Calculated properties

When C diffusion along the coincidence interface of Rh(111) with Ti-terminated TiN(111) (matched at 16:13 surface cells, rotated by 13.9°, TiN strained by -0.4% and -0.4%) is calculated with PBEsol (remark: the same calculation in r2SCAN missed its lab check; an idealized interface; metastable, as the host can rebuild around the defect), the energy of substitutional C above the most favourable C configuration there is 2.00 eV. When C diffusion along the bcc W Σ3[1-10](112) STGB is calculated with RPBE (remark: the same calculation in r2SCAN missed its lab check), the energy of substitutional C above the most favourable C configuration there is 2.32 eV and the relative energy of interstitial C, referenced to the most stable C state there is 0.00 eV. When C diffusion along the Σ3 (111)[1-10] symmetric tilt grain boundary in bcc Nb is calculated with PBEsol (remark: the same calculation in r2SCAN missed its lab check; a lower structure of the clean boundary exists), the energy of substitutional C above the most favourable C configuration there is 0.21 eV and the relative energy of interstitial C, referenced to the most stable C state there is 0.00 eV. We ran r2SCAN on C diffusion along the Σ3 (112)[1-10] symmetric tilt grain boundary in bcc Mo (remark: this method missed its lab check) and found that its energy of substitutional C above the most favourable C configuration there is 2.25 eV and its relative energy of interstitial C, referenced to the most stable C state there is 0.00 eV.